DFT results

[MACE-MPA-0 (machine-learned potential)] LaTi2Mn3 [P4/mmm]: single-crystal elastic constant C44 = 38.60 GPa, Voigt-Reuss-Hill Poisson ratio ν_VRH = 0.244, longitudinal sound speed in the polycrystalline material = 4.436 km/s, isotropic aggregate VS = 2.580 km/s, Debye temperature ΘD from the average sound velocity = 331.7 K